Simulation summary

[r2SCAN+rVV10] F2GeO (No. 12): m*h,∥c = 5.0 m_e, hole eff. mass (b direction) = 6.0 m_e
[r2SCAN+U+rVV10] Co3NiO8 (No. 166): mh (∥ ab) = 2.8 m_e, m*h,∥c = 1.7 m_e
[r2SCAN+rVV10] Br6CsPTl2 (No. 160): mh (∥ ab) = 2.0 m_e, m*h,∥c = 0.82 m_e
[r2SCAN+rVV10] FeSe2V (No. 14): m*h,∥c = 0.86 m_e, hole eff. mass (b direction) = 1.4 m_e
[r2SCAN+rVV10] C12H21ClO3Sn2 (No. 2): effective hole mass along a direction 18 degrees from the crystallographic b axis = 18 m_e, effective mass of holes at 13° to the a-axis = 48 m_e
[r²SCAN] yttrium vanadate (YVO4) (No. 125): mh (∥ ab) = 2.8 m_e, m*h,∥c = 16 m_e
[r2SCAN+U] MgO6V3 (No. 1): valence-band hole effective mass at an angle of 32° to the reciprocal axis c* = 2.1 m_e, effective mass of holes at 24° to the a-axis = 9.5 m_e, hole mass 35° off the c-axis = 13 m_e
[r2SCAN+U] B2CoGaO6 (No. 148): mh (∥ ab) = 3.9 m_e, m*h,∥c = 1.3 m_e
[r2SCAN+rVV10] C15H18BrNO3 (No. 4): hole eff. mass (b direction) = 5.5 m_e, mh* (∥ a) = 5.7 m_e
[r2SCAN+rVV10] C15H17N3OS (No. 2): hole eff. mass (b direction) = 0.73 m_e
[r2SCAN+U+rVV10] CrNbI6 (Cm): effective mass of holes at 5° to the a-axis = 5.6 m_e, valence-band hole effective mass at an angle of 5° to the reciprocal axis c* = 13 m_e, hole eff. mass (b direction) = 15 m_e
[r2SCAN+U] CsF12K2Mo3 (No. 166): mh (∥ ab) = 4.1 m_e
[r2SCAN+rVV10] Ba2BeNpS5 (No. 36): mh* (∥ a) = 3.3 m_e, hole eff. mass (b direction) = 8.5 m_e, m*h,∥c = 27 m_e
[r2SCAN+rVV10] C16H12N2S4 (P-1): hole mass along an axis tilted 11° from [110] = 0.89 m_e, effective mass of holes at 25° to the a-axis = 5.6 m_e, valence-band hole effective mass at an angle of 15° to the reciprocal axis c* = 8.5 m_e
[r2SCAN+rVV10] AuCl6K2Tl (No. 2): hole mass along an axis tilted 20° from [01−1] = 0.56 m_e, valence-band hole effective mass at an angle of 21° to the reciprocal axis a* = 0.88 m_e, hole mass along an axis tilted 12° from [011] = 3.6 m_e
[r²SCAN] KCuGaF6 (P21/c): hole eff. mass (b direction) = 35 m_e, mh* (∥ a) = 35 m_e